With r2SCAN+U, we obtain for NiFe(PO4)2 (space group R3) a nearest neighbours (P–O) of 1.51 Å, a nearest neighbours (Fe–O) of 1.92 Å and a nearest neighbours (Ni–O) of 1.97 Å. With r2SCAN, we obtain for Ru₂Ca₅N₆ (space group C2/c) a nearest neighbours (Ru–N) of 1.83 Å and a nearest neighbours (Ca–N) of 2.34 Å. Calculations on VAgTeO₅ (space group P2₁/c) with r2SCAN yield a nearest neighbours (V–O) of 1.65 Å, a nearest neighbours (Te–O) of 1.92 Å and a nearest neighbours (Ag–O) of 2.36 Å. Calculations on Cs₄As₂O₇ (space group C2) with r2SCAN yield a nearest neighbours (As–O) of 1.67 Å and a nearest neighbours (Cs–O) of 2.92 Å.